Calculated properties

2H-stacked MoTe$_2$ (P63/mmc) in which bromine substitutes for 1.56% of the tellurium atoms (impurity density 4.1×10²⁰ cm⁻³), bulk layered host, neutral dopants in periodic supercell geometry, lattice held at undoped r2SCAN+rVV10 values, site sym. 3m, w/o SOC
functional: TASK on r2SCAN+rVV10 geometries
remark: not checked against measurements; another form is close in energy, and other methods may prefer it
separation of the K conduction valley above the conduction band edge in the pristine host: 0.027 eV
depth of the K valence valley below the VBM, undoped host: 0.038 eV
change upon doping in how far the K valence valley lies below the VBM: 0.000 eV

an O vacancy near the interface of Al-doped HfO2/SiO2 on Si(001), 0.8 Å into the amorphous SiO2 from interface 2, the first interface of SiO2 with HfO2, total charge 0, reaction: Si-Si + HF → Si-F + H-Si
functional: r2SCAN meta-GGA
remark: one path at one site in one model; may include a change elsewhere in the stack; not checked against measurements
initial-state energy relative to the isolated neutral site and gas-phase HF: -0.17 eV
apparent activation energy relative to the separated neutral site and gas-phase HF: 0.62 eV
energy of the reaction-path end point relative to the neutral site and HF at infinite separation: -1.66 eV

a single Fe adatom at a close-packed step of fcc Co(100)
functional: RPBE
energy change for attachment to the step from the lower terrace, relative to the terrace site: -0.352 eV

non-crystalline In-Zn oxide of metal composition In:Zn = 1:2, In atom (bonded to 6 O; 3.06 Å from the defect) at interstitial H (charge -1; as a hydroxyl; nearest metals Zn at 2.4 Å, Zn at 2.5 Å, In at 2.9 Å, Zn at 3.0 Å and In at 3.1 Å)
functional: r2SCAN meta-GGA
remark: not checked against measurements; a learned potential made the glass; it may ionize in a larger cell; metals trap two of the electrons, and in HSE06 such forms are almost never as stable as charge +1; includes a lasting rearrangement of the glass; without the cell's charged background, about 0.2 eV higher per unit of positive charge; with the core hole its sign may differ
In 1s binding energy shift in the initial-state approximation, relative to the In mean in the pristine film: -0.42 eV
initial-state ΔBE(In 1s) vs. the same atom without the defect: -0.56 eV

tetragonal Al$_2$Cu [I4/mcm, tetragonal], free-standing 0.8 nm thick (100) film, 8 atomic layers, Al termination on both faces, as-cut d$_{12}$ = 1.09 Å to the subsurface Al layer, ordered N overlayer on the top face, coverage 3.5 atoms nm⁻², T = 300 K, I ∥ [001], atomic-sphere projection
functional: r2SCAN meta-GGA
remark: partly reconstructed from the ideal cut
layer-resolved ballistic conductance fraction (layer 6 from the top, Cu plane): 24.6 %
layer-resolved ballistic conductance fraction (layer 7 from the top, Al plane): 11.4 %
layer-resolved ballistic conductance fraction (layer 8 from the top, Al plane): 8.8 %

cubic RuSi [Pm-3m, cubic], vacancy-assisted Co migration, substitutional on the Si site, paired with a Si vacancy, chemical potentials limited by the elemental phases or spontaneous vacancy formation, competing compounds neglected
functional: PBEsol on r2SCAN geometries
remark: the same calculation in r2SCAN missed its lab check; a structure wasn't relaxed in its final electronic state; may not be converged with the cell's size; diffusion in real samples may be far faster
Ru-rich activation energy for diffusion via equilibrium vacancies: 3.26 eV
Si-rich activation energy for diffusion via equilibrium vacancies: 4.18 eV

reaction HCOOH* → HCO* + OH* on Ru(0001) precovered with 1.9 (MeCp) per nm², in-plane cell area 1.59 nm²
functional: RPBE//rev-vdW-DF2
remark: the clean surface's cell may differ in width
TS energy shift, covered minus clean surface, gas-referenced: 0.10 eV

gaseous Sn(OH)(Me-amd), name: (N,N'-dimethylacetamidinato)(hydroxo)tin
functional: G0W0@ωB97X-D3(BJ)//ωB97X-D3(BJ)
remark: not checked against measurements
E$_B$ of occupied level 20 (numbered from the HOMO, degenerate levels grouped): 24.0 eV
E$_B$ of occupied level 21 (numbered from the HOMO, degenerate levels grouped): 26.7 eV
E$_B$ of occupied level 22 (numbered from the HOMO, degenerate levels grouped): 28.8 eV
E$_B$ of occupied level 23 (numbered from the HOMO, degenerate levels grouped): 29.4 eV

dissociation of adsorbed HfH(NH)Cl into adsorbed HfH(NH) and Cl on the Hf/N-terminated HfN(100) surface
functional: RPBE//rev-vdW-DF2
transition-state energy relative to the adsorbed reactant: 0.98 eV

trigonal CTa$_2$ [P-3m1, trigonal], $\mathrm{F_{i}}$ center, energetically preferred site, F with 4 neighboring Ta
functional: r2SCAN meta-GGA
shortest fluorine-tantalum distance: 1.99 Å
F offset from the nearest ideal Ta position: 1.79 Å

W on Ga's site with added H near the interface of amorphous Al2O3 on β-Ga2O3(-201), 0.3 Å deep, β-Ga$_2$O$_3$ side of interface 1
functional: HISS
remark: one site in one model; one charge is only metastable; includes a wider rearrangement of the stack; not checked against measurements
(0/-1) trap energy level above the β-Ga$_2$O$_3$ valence band (E$_T$ − E$_V$): 6.34 eV

orthorhombic Si$_2$Zr [Cmcm, orthorhombic], vacancy-assisted Mo migration, substitutional on the Zr site, bound to V_Zr, lattice parameters c < a < b
functional: optB86b-vdW on r2SCAN geometries
remark: not checked against measurements
solute–vacancy binding enthalpy at 0 K (positive when the pair is bound): 0.36 eV

amine-functionalized monoclinic HfO$_2$(001) bearing 3.8 bridging NH$_2$ and 3.8 bridging OH groups per square nanometer, surface Hf atom (bonded to 5 O and N, and to O of the adsorbate; 1.3 Å below the adsorbate-free surface's top heavy atom) beside intact adsorbed H2O2, surface coverage 0.95 nm⁻²
functional: r2SCAN ΔSCF on r2SCAN+rVV10 geometries
remark: its lab check passed, but had no case like this; the surface is metastable, as it has a lower form; its calibration, in a metal, may not carry over; less sure for a transition metal in a compound
binding energy E$_b$ of the hafnium 4f7/2 level with respect to the vacuum level of the surface without adsorbates (calibrated to one measured line): 20.63 eV

OH-terminated α-cristobalite SiO$_2$(101) with 4.9 single Si-OH groups per nm², band of the rock of CH3 bonded to N (mixed with the antisymmetric deformation of CH3 bonded to N; the highest in wavenumber of 3 such; 3 modes per cell) at the reacting site after the step O-H* + HfCp(NMe2)3 → O-Hf(NMe2)3* + CpH, in-plane cell area of 1.6 nm²
functional: r2SCAN+rVV10
remark: not checked against measurements; the product may have lower forms
infrared intensity per cell for polarization perpendicular to the surface: 12 km/mol

perovskite-type SrHfO$_3$ in which tin replaces 2 of the hafnium atoms in 8 formula units, single SQS cell, stress σ = 0, SG P21/m, pseudocubic setting with a ≤ b ≤ c
functional: DFT (PBEsol)
remark: not checked against measurements
a-axis lattice constant: 4.062 Å
b lattice parameter: 4.065 Å
unit-cell edge length c: 4.066 Å
volume per formula unit: 67.14 Å3
average inter-octahedral bond angle at the shared anions: 156.7 deg
greatest deviation of any interaxial angle from 90°: 0.3 deg

thermal ALD of TiSi2 on Si/Ti-terminated C54-TiSi2(131) (axes a < b < c) from TiF4, then Si2Cl6, then H2, doses: 10 Pa for 2 s then 100 Pa for 10 s then 100 Pa for 10 s, with 5 s purges
functional: a mean-field microkinetic model on optB88-vdW//rev-vdW-DF2 (worse than guessing on published processes)
remark: this model missed its lab check; some by-products' volatility is assumed; no growth of TiSi2; that may be false, as this functional puts deposition too far uphill
net growth per cycle (GPC) of Si at 400 °C: -0.18 atoms/nm²
net growth per cycle (GPC) of Ti at 400 °C: -0.092 atoms/nm²

a single Pb adatom on Si(100)-(2×1), with one H on each dimer atom
functional: r2SCAN+rVV10
closest H separation at the diffusion saddle point (lowest-barrier hop): 2.23 Å
elevation above the unadsorbed surface's outermost atom at the activated state of the easiest hop: 1.18 Å
Bader charge at the saddle point of the lowest-barrier hop: 0.28 e
absolute Hirshfeld spin moment of the adatom at the saddle point of the easiest hop: 1.04 Bohr magnetons

4H-CSi, defect pair of a substitutional vanadium impurity at the Si site and a substitutional Al impurity at the Si site, 4H polytype, charge 0, on the Si site with 4 C at 1.89 to 1.90 Å and the Si site with 4 C at 1.88 to 1.89 Å, atom: C with 1 V at 1.88 Å, 2 Si at 1.88 Å and 1 Al at 2.03 Å, 1.9 Å from the defect
functional: PBEsol ΔSCF on r2SCAN geometries
remark: such values missed their lab check
C 1s binding energy shift with respect to the corresponding site in the pristine bulk: -0.31 eV
C 1s core-level binding energy shift relative to the average over C sites in the perfect crystal: -0.29 eV

SiO$_2$ on Si$_{0.5}$Ge$_{0.5}$(001) coherently strained to Si, Si dangling bond (backed by two Si and one Ge, a centre of the Pb family) near the interface, 0.9 Å into the Si0.5Ge0.5 from interface 1, total charge 0, reaction: Si• + HCl → Si-Cl + H
functional: RPBE
remark: one path at one site in one model; a route with other bond changes is lower; the released atom ends up bonded, not free; not checked against measurements
E$_a$,fwd: 0.65 eV

amorphous Ga-Zn oxide (Ga:Zn = 2:1), Zn atom (neighbours O at 1.93, 1.93, 2.05 and 2.25 Å; nearest metal Ga at 3.03 Å; 3.75 Å from the defect) at interstitial H (charge +1; as a hydroxyl; nearest metals Ga at 2.5 Å, Ga at 2.6 Å, Ga at 2.7 Å, Zn at 2.9 Å and Ga at 2.9 Å)
functional: r2SCAN meta-GGA
remark: not checked against measurements; a learned potential made the glass; includes a lasting rearrangement of the glass; without the cell's charged background, about 0.2 eV higher per unit of positive charge; with the core hole its sign may differ
Zn 1s binding energy shift in the initial-state approximation, relative to the Zn mean in the pristine film: 0.29 eV
initial-state ΔBE(Zn 1s) vs. the same atom without the defect: 0.42 eV

alpha-Al$_2$O$_3$, nearest-neighbor $\mathrm{Zr_{Al}}$–$\mathrm{La_{Al}}$ pair, charge +2, spin 1/2, about C1 symmetry, nucleus: Al with 6 O at 1.77 to 2.24 Å, 2.24 Å from the atom with the most spin
functional: HSE06 hybrid DFT
²⁷Al C$_Q$: -8.19 MHz
EFG asymmetry parameter η: 0.77
N↑ − N↓ in the atom's Voronoi cell: -0.006 electrons
PAW-sphere s spin population of the atom: -0.002 electrons
p contribution to the site's PAW-sphere spin magnetisation: -0.004 electrons
d-orbital spin population in the atom's PAW sphere: -0.001 electrons

am-Ga$_2$O$_3$, O atom (bonded to 2 Ga; 3.75 Å from the defect) at interstitial H (charge -1; as a hydroxyl; nearest metals Ga at 2.4 Å, Ga at 2.5 Å, Ga at 2.7 Å, Ga at 2.7 Å and Ga at 2.8 Å)
functional: LAK on r2SCAN geometries
remark: such values missed their lab check; a learned potential made the glass; metals trap two of the electrons
C_Q (e²qQ/h) of ¹⁷O: -5.29 MHz

gaseous ClF2, name: chlorine difluoride
functional: G0W0@ωB97X-D3(BJ)//ωB97X-D3(BJ)
remark: not checked against measurements
E$_B$ of occupied level 7 (numbered from the HOMO, degenerate levels grouped): 16.2 eV
E$_B$ of occupied level 8 (numbered from the HOMO, degenerate levels grouped): 16.5 eV
E$_B$ of occupied level 9 (numbered from the HOMO, degenerate levels grouped): 17.2 eV
E$_B$ of occupied level 10 (numbered from the HOMO, degenerate levels grouped): 17.9 eV
E$_B$ of occupied level 11 (numbered from the HOMO, degenerate levels grouped): 19.2 eV
E$_B$ of occupied level 12 (numbered from the HOMO, degenerate levels grouped): 19.7 eV

gaseous PbCl2, name: lead dichloride
functional: binary-encounter-Bethe (BEB) theory on G0W0 levels//ωB97X-D3(BJ)
remark: not checked against measurements; too low, as an outer core shell is left out
electron-impact total ionization cross section (TICS) at 12 eV: 0.505 Å²
electron-impact total ionization cross section (TICS) at 15 eV: 2.61 Å²
electron-impact total ionization cross section (TICS) at 20 eV: 5.60 Å²
electron-impact total ionization cross section (TICS) at 30 eV: 9.19 Å²
electron-impact total ionization cross section (TICS) at 50 eV: 11.5 Å²
electron-impact total ionization cross section (TICS) at 70 eV: 11.5 Å²

elementary step CH$_2$N(CH$_2$)CH$_2$* + * → CH$_2$N(CH)CH$_2$* + H* on Pt(111)
functional: RPBE//rev-vdW-DF2
transition-state energy relative to the adsorbed reactant: 1.73 eV

GeH$_2$F-SiH$_3$ + HO$_2$⁻ reaction in aqueous solution (Ge–Si bond oxidation, SiGe cluster model), reactants plus 3 explicit H2O, etchant conc. 1 M, multistep oxidative route
functional: ωB97M-V/SMD//B3LYP-D4
remark: this method missed its lab check; counts from a minimum that may not be reached; ωB97M-V's barriers for Ge and SiGe are far above those from measured etch rates
gas-phase electronic contribution to the activation free energy at 25 °C: 31.9 kJ mol⁻¹
continuum solvation contribution to ΔG‡ at 25 °C: 7.9 kJ mol⁻¹
zero-point energy contribution to the Gibbs free energy of activation at 25 °C: -3.1 kJ mol⁻¹
thermal enthalpy term ΔH‡_therm of the Gibbs energy of activation at 25 °C: -1.9 kJ mol⁻¹
−TΔS contribution to ΔG‡ at 25 °C: 2.9 kJ mol⁻¹

rutile MgF2 [P42/mnm], Er on Mg's site, with the pure elements as reservoirs
functional: HSE06 hybrid DFT
remark: a lower state may be missing; the guest's 4f shell is frozen; not checked against measurements
defect formation energy E^f for a mid-gap Fermi level: -1.65 eV
thermodynamically stable charge state at E$_F$ = E$_{VBM}$ + E$_g$/2: 1 e
energy of formation for net charge +1 with the electron chemical potential at the VBM: -6.38 eV
energy of formation for net charge 0 with the electron chemical potential at the VBM: 2.46 eV
energy of formation for net charge -1 with the electron chemical potential at the VBM: 11.87 eV

elementary step Ir(CH$_2$CHCH$_2$)* + * → Ir(CH$_2$CHCH)* + H* on Ir(100)
functional: rev-vdW-DF2
remark: this method puts whole depositions too far uphill
energy of reaction with all species adsorbed separately: -0.29 eV

am-InGaZnO$_4$, O atom (bonded to 2 In and 1 Ga; 3.38 Å from the defect) at an O vacancy with one H 2.2 Å away (charge -1; as H on metal; the missing O was bonded to 1 In, 1 Ga and 1 Zn; the metals nearest to the vacant site are In at 1.6 Å, Ga at 1.7 Å, Zn at 2.5 Å, Zn at 2.7 Å and Ga at 3.7 Å)
functional: r2SCAN meta-GGA
remark: not checked against measurements; a learned potential made the glass; metals trap two of the electrons, and in HSE06 such forms are almost never as stable as charge +1; without the cell's charged background, about 0.2 eV higher per unit of positive charge; with the core hole its sign may differ
O 1s binding energy shift in the initial-state approximation, relative to the O mean in the pristine film: -0.05 eV
initial-state ΔBE(O 1s) vs. the same atom without the defect: -0.31 eV

InAs (F-43m) with N on 6.25% of the As sites (1.1×10²¹ cm⁻³), periodic array of neutral dopants, at the undoped r2SCAN+rVV10 lattice, no spin-orbit coupling
functional: HSE06 on r2SCAN geometries
remark: not checked against measurements; the doped cell's gap is inverted; the doped cell is a semimetal
doping-induced valence band edge shift (aligned at the host cores): -0.060 eV
remaining spectral weight at the top of the valence band: 91 %
N share of the VB edge: 2.6 %
host-core-aligned shift of the conduction band minimum (CBM) with doping: -0.508 eV
spectral weight retained by the conduction band edge: 85 %
nitrogen character of the conduction band edge: 4.2 %

Si$_3$N$_4$(0001) (β phase, NH$_2$: 6.0 nm⁻², NH: 6.0 nm⁻²), Si atom (in H8NSi3; bonded to 2 H and N, and to N of the surface) of the adsorbed product of the step N-H* + SiH3(NSi2H6) → N-SiH2(NSi2H6)* + H2, surface coverage 0.67 nm⁻²
functional: r2SCAN ΔSCF on r2SCAN+rVV10 geometries
remark: its lab check passed, but had no case like this; the product may have lower forms
binding energy E$_b$ of the silicon 2p3/2 level with respect to the vacuum level of the surface without adsorbates (calibrated to one measured line): 105.37 eV
silicon 2p3/2 core-electron binding energy shift (ΔCEBE) from the same level in the substrate: 0.70 eV
initial-state contribution to the substrate-referenced silicon 2p3/2 binding-energy shift: 0.28 eV
ΔBE_final(Si 2p3/2) vs. substrate peak: 0.42 eV

reaction HfCpCl* → Hf(Cp)* + Cl* on Si-terminated HfSi(210) (axes b < c < a)
functional: r2SCAN+rVV10//rev-vdW-DF2
remark: the same calculation in rev-vdW-DF2 missed its lab check
transition-state energy relative to the adsorbed reactant: 1.39 eV